First-principles data

According to phonons at Γ and the response to a field (r2SCAN+rVV10), indium monotelluride (InTe) in P63/mmc has a low-frequency dielectric constant used as input to AMSET of 10.4 and an effective polar phonon frequency in energy units of 21 meV. At the DFT-r2SCAN level, GaAl2P3 in Imm2 shows a formation energy of -0.67 eV per atom. According to DFT-r2SCAN, La3YSc4O12 in Pm has a total (electronic + ionic) dielectric constant of 28.6. At the DFT-r2SCAN level, the (11-20) surface of ErBiO3 in R3c (remark: perhaps lowered by a distortion) shows a surface formation energy of 0.95 J/m². At the Boltzmann equation in the hybrid HSE06 level, Mg3Hg2Se5 in I-4m2 shows a relative coherence contribution to the lattice thermal conductivity at 300 K (BTE, HSE06) of 6.00 %, a κ_L,max/κ_L,min at 300 K (HSE06, BTE) of 2.26, a κ_L along the lowest-κ direction at 300 K (HSE06, BTE) of 1.00 W/m-K, an average phonon linewidth-to-frequency ratio at 300 K from the Boltzmann transport equation with HSE06 of 3.30 % and an orientation-averaged phonon thermal conductivity at 300 K calculated with the HSE06 hybrid functional of 1.84 W/m-K. At the DFT-r2SCAN level, SrRhCd in P21/c shows a mean atomic volume of 24.3 Å³ per atom. According to DFT-r2SCAN, a (20-23) slab of Mg2Ni3Zn in P63/mmc (non-spin-polarized) has a surface formation energy of 1.63 J/m². According to DFT-r2SCAN, Cu2GaBSe4 in I-4 has a formation energy of -0.37 eV per atom. According to Boltzmann equation in r2SCAN, with Mg's mass set to 65.4, orthorhombic magnesium tin nitride (temperature: 300, mass of: Mg, mass: 65.4) has a κ_l,avg (300 K, BTE, r2SCAN, mass of one element modified) of 49.82 W/m-K, a largest principal value of the r2SCAN BTE lattice thermal conductivity tensor at 300 K with the mass of one element artificially altered of 54.61 W/m-K, a lattice thermal conductivity along the least conductive direction at 300 K (BTE, r2SCAN, one element's atomic mass modified) of 45.90 W/m-K, a lattice thermal conductivity anisotropy κ_max/κ_min at 300 K with one element's mass changed (BTE, r2SCAN) of 1.19, an orientationally averaged lattice thermal conductivity κ_l at 300 K with monoisotopic elements and mass substitution on one species (Peierls–Boltzmann equation, r2SCAN) of 61.84 W/m-K and an average phonon linewidth-to-frequency ratio at 300 K from the r2SCAN Boltzmann transport equation with the mass of one element modified of 0.37 %. According to r2SCAN+rVV10, from the Fermi surface, ZrRhCu2 in I4/mmm has a direction-averaged plasma frequency of 4.74 eV. According to DFT-r2SCAN, La3ZnO6 in Cmc21 has a maximum local magnetic moment of 0.46 μ_B, a saturation magnetization of 0.07 T, a magnitude of the spin polarisation P at the Fermi energy of 96 % and a min(E_non-FM) − E_FM of 4 meV per magnetic atom. At the Boltzmann equation in r2SCAN, with As's mass set to 50.9 level, scheelite-type yttrium arsenate (temperature: 300, grain: 20, mass of: As, mass: 50.9) shows a κ_l,avg (300 K, BTE, r2SCAN, mass of one element modified) of 10.87 W/m-K, a largest principal value of the r2SCAN BTE lattice thermal conductivity tensor at 300 K with the mass of one element artificially altered of 11.99 W/m-K, a lattice thermal conductivity along the least conductive direction at 300 K (BTE, r2SCAN, one element's atomic mass modified) of 8.63 W/m-K, a lattice thermal conductivity anisotropy κ_max/κ_min at 300 K with one element's mass changed (BTE, r2SCAN) of 1.39, an orientationally averaged lattice thermal conductivity κ_l at 300 K with monoisotopic elements and mass substitution on one species (Peierls–Boltzmann equation, r2SCAN) of 10.88 W/m-K and an average phonon linewidth-to-frequency ratio at 300 K from the r2SCAN Boltzmann transport equation with the mass of one element modified of 1.05 %. At the Boltzmann equation in the hybrid HSE06 level, Ba2ZnAs2 in Ibam shows a relative coherence contribution to the lattice thermal conductivity at 300 K (BTE, HSE06) of 9.51 %, a κ_L,max/κ_L,min at 300 K (HSE06, BTE) of 1.53, a κ_L along the lowest-κ direction at 300 K (HSE06, BTE) of 1.05 W/m-K, an average phonon linewidth-to-frequency ratio at 300 K from the Boltzmann transport equation with HSE06 of 2.74 %, an average lattice thermal conductivity at 300 K from the Boltzmann transport equation (HSE06) of 1.31 W/m-K and an average lattice thermal conductivity at 300 K for a grain size of 20 nm (HSE06) of 0.724 W/m-K. According to DFT-r2SCAN, Ba2PdSn6 in P-3m1 has a net magnetic moment μ of 0.00 μ_B/atom. According to an independent-particle absorption spectrum (r2SCAN, shifted to HSE06's gap), MnSn2O6 in Pbcn has a V-number of 16.1, an E(α = 1 μm⁻¹) of 3.24 eV, a static birefringence Δn (IPA) of 0.070, a spread in the absorption edge across light polarizations of 0.08 eV, a static refractive index in the independent-particle approximation of 2.22 and an ε_∞ (IPA) of 4.91. At the DFT-r2SCAN level, Rb2PbO3 in Cmc21 shows a κ_ph,a (300 K, r2SCAN BTE) of 0.91 W/m-K, a lattice thermal conductivity along the b axis at 300 K (BTE, r2SCAN) of 0.88 W/m-K, a phonon thermal conductivity along the c axis at 300 K from r2SCAN Boltzmann transport calculations of 1.67 W/m-K, a phonon mean free path at 50% cumulative lattice thermal conductivity at 300 K (BTE, r2SCAN) of 5.8 nm, a direction-averaged phonon thermal conductivity of the isotopically pure crystal at 300 K from the Boltzmann transport equation with r2SCAN of 1.16 W/m-K and a τ_4ph⁻¹/τ_tot⁻¹ for heat-carrying modes (r2SCAN-BTE, T = 300 K) of 15.8 %.